RPBE//rev-vdW-DF2 gives iodine transfer from adsorbed Al(N(CH<sub>3</sub>)<sub>2</sub>)I to the Al-terminated Al<sub>3</sub>Ta(110) surface leaving adsorbed Al(N(CH<sub>3</sub>)<sub>2</sub>) an activation energy from the adsorbed reactant of 0.65 eV.

RPBE//rev-vdW-DF2 gives the reaction MoO(EtCp)* → Mo(EtCp)* + O* on Mo(110) an activation energy from the adsorbed reactant of 0.37 eV.

rev-vdW-DF2 gives HCOOH* → HCO* + OH* on Ru(10-11) (remark: this method missed its lab check) an activation energy from the adsorbed reactant of 0.24 eV and an apparent activation energy relative to the gas-phase reactant of -0.84 eV.

rev-vdW-DF2 gives the reaction CH2C(N)NH2* → CH2C(N)NH* + H* on Ni/Si-terminated NiSi(111) (remark: this method missed its lab check; the surface itself rearranges) an activation energy from the adsorbed reactant of 1.10 eV.

optB88-vdW//rev-vdW-DF2 predicts that the step c-[C(CH<sub>3</sub>)(SiCl<sub>2</sub>)CHCHCHCH](ad) → c-[C(CH<sub>3</sub>)(SiCl)CHCHCHCH](ad) + Cl(ad) on the Si-terminated (011) facet of PtSi (b < a < c) (remark: the same calculation in rev-vdW-DF2 missed its lab check) has an activation energy from the adsorbed reactant of 0.54 eV.

r2SCAN+rVV10//rev-vdW-DF2 gives SiCl<sub>2</sub>(CH<sub>3</sub>)<sub>2</sub>* → SiCl<sub>2</sub>CH<sub>3</sub>* + CH<sub>3</sub>* on Ir(111) (remark: the same calculation in rev-vdW-DF2 missed its lab check; a lower path, on which other bonds change too, may exist; further bonds break past the saddle) an activation energy from the adsorbed reactant of 1.06 eV and an apparent activation energy relative to the gas-phase reactant of 0.30 eV.

r2SCAN+rVV10//rev-vdW-DF2 predicts that the reaction NHN* → N2* + H* on Hf/N-terminated HfN(100) (remark: the same calculation in rev-vdW-DF2 missed its lab check; the program warned about an electronic state) has an activation energy from the adsorbed reactant of 0.91 eV.

r2SCAN+rVV10//rev-vdW-DF2 gives *CH<sub>2</sub>NH → *CH<sub>2</sub>N + *H on the Al/Ni-terminated NiAl(110) facet (remark: the same calculation in rev-vdW-DF2 missed its lab check) an activation energy from the adsorbed reactant of 0.96 eV and an apparent activation energy relative to the gas-phase reactant of -0.43 eV.

r2SCAN+rVV10//rev-vdW-DF2 gives the reaction Ir(Me-amd)(CO)2* → Ir(CO)2* + Me-amd* on Al/Ir-terminated IrAl(110) (Me-amd: N,N'-dimethylacetamidinate) (remark: the same calculation in rev-vdW-DF2 missed its lab check) an activation energy from the adsorbed reactant of 0.18 eV and an apparent activation energy relative to the gas-phase reactant of -3.31 eV.

optB88-vdW//rev-vdW-DF2 predicts that the dissociation of adsorbed SiH<sub>3</sub>SiH into adsorbed SiH<sub>3</sub> and SiH on the Si-terminated C54 TiSi<sub>2</sub>(111) surface (remark: the same calculation in rev-vdW-DF2 missed its lab check; the saddle has no imaginary mode on a rigid slab) has an activation energy from the adsorbed reactant of 0.52 eV.

optB88-vdW//rev-vdW-DF2 gives the reaction AlClF* → AlCl* + F* on Al-terminated γ-TiAl(110) (remark: the same calculation in rev-vdW-DF2 missed its lab check) an activation energy from the adsorbed reactant of 0.57 eV.

RPBE//rev-vdW-DF2 predicts that CH<sub>3</sub>Cl* dissociation to CH<sub>3</sub>* + Cl* over ε-TaN(10-11) with N termination has an activation energy from the adsorbed reactant of 0.19 eV and an apparent activation energy relative to the gas-phase reactant of -0.28 eV.

optB88-vdW//rev-vdW-DF2 gives splitting of chemisorbed CH<sub>3</sub>NCH into adsorbed CH<sub>2</sub>NCH and a hydrogen adatom on Si-terminated CoSi<sub>2</sub>(111) (remark: the same calculation in rev-vdW-DF2 missed its lab check) an activation energy from the adsorbed reactant of 1.34 eV.

r2SCAN+rVV10//rev-vdW-DF2 gives the reaction Mo((CH3)3CN)2(N(CH3)2)* → Mo((CH3)3CN)2* + N(CH3)2* on Si-terminated tetragonal MoSi2(112) (remark: the same calculation in rev-vdW-DF2 missed its lab check; the barrier may be too low, as DFT didn't follow the whole path) an activation energy from the adsorbed reactant of 0.49 eV.

r2SCAN+rVV10//rev-vdW-DF2 gives the reaction CH* → C* + H* on Ru/Si-terminated CsCl-type RuSi(110) (remark: the same calculation in rev-vdW-DF2 missed its lab check; the surface itself rearranges) an activation energy from the adsorbed reactant of 1.17 eV.

RPBE//rev-vdW-DF2 predicts that the dissociation of adsorbed SiIN(CH<sub>3</sub>)<sub>2</sub> into adsorbed N(CH<sub>3</sub>)<sub>2</sub> and SiI on Si-terminated ZrSi<sub>2</sub>(021) (lattice parameters c < a < b) has an activation energy from the adsorbed reactant of 0.54 eV.

r2SCAN+rVV10//rev-vdW-DF2 predicts that the reaction RuO4* → RuO3* + O* on Al-terminated RuAl(100) precovered with 4.7 C2H5 per nm² (1.07 nm² cell) (remark: the same calculation in rev-vdW-DF2 missed its lab check on clean surfaces' barriers; the layer rearranges into a higher form than its reference, and a lower one may exist; only an estimate, as no saddle converged) has an activation energy from the adsorbed reactant of 0.30 eV, an apparent activation energy relative to the gas-phase reactant of -6.63 eV and a TS energy shift, covered minus clean surface, gas-referenced of 0.88 eV.

RPBE//rev-vdW-DF2 predicts that the dissociation of adsorbed SiH<sub>3</sub>SiH<sub>2</sub>SiH<sub>2</sub> into adsorbed SiH<sub>2</sub>SiH<sub>2</sub> and SiH<sub>3</sub> on the Si-terminated TaSi<sub>2</sub>(10-12) surface has an activation energy from the adsorbed reactant of 0.31 eV.

RPBE//rev-vdW-DF2 predicts that the reaction Al(iPr-amd)I2* → Al(iPr-amd)I* + I* on Al/Co-terminated CoAl(110) (iPr-amd: N,N'-diisopropylacetamidinate) (remark: an adsorbate has partly split; the program warned about an electronic state) has an activation energy from the adsorbed reactant of 0.15 eV.

optB88-vdW//rev-vdW-DF2 predicts that the bond scission of adsorbed CHCHCO that gives CHCHC* and O* on rhodium (211) (remark: the same calculation in rev-vdW-DF2 missed its lab check) has an activation energy from the adsorbed reactant of 0.96 eV.

RPBE//rev-vdW-DF2 gives the reaction RhCl3* → RhCl2* + Cl* on Si-terminated MnP-type RhSi(011) (axes b < a < c) precovered with 3.8 N(CH3)2 per nm² (slab area 1.58 × 10⁻¹⁴ cm² per cell) (remark: the layer rearranges into a higher form than its reference, and a lower one may exist; an adsorbed state may be short-lived; it may split as it lands) an activation energy from the adsorbed reactant of 0.35 eV.

RPBE//rev-vdW-DF2 gives the splitting of surface-bound AlH(N(CH<sub>3</sub>)<sub>2</sub>) into surface-bound AlH and N(CH<sub>3</sub>)<sub>2</sub> fragments on the Al-terminated (110) face of Al<sub>3</sub>Ti an activation energy from the adsorbed reactant of 0.78 eV.

r2SCAN+rVV10//rev-vdW-DF2 gives the bond scission of adsorbed BBr<sub>3</sub> that gives BBr<sub>2</sub>* and Br* on tungsten (110) (remark: the same calculation in rev-vdW-DF2 missed its lab check; the saddle is mainly another motion than the bond's breaking) an activation energy from the adsorbed reactant of 0.09 eV and an apparent activation energy relative to the gas-phase reactant of -0.87 eV.

optB88-vdW//rev-vdW-DF2 predicts that splitting of chemisorbed MoOI<sub>4</sub> into adsorbed MoI<sub>4</sub> and an oxygen adatom on Si-terminated Mo<sub>3</sub>Si(110) (remark: the same calculation in rev-vdW-DF2 missed its lab check) has an activation energy from the adsorbed reactant of 0.44 eV and an apparent activation energy relative to the gas-phase reactant of -3.81 eV.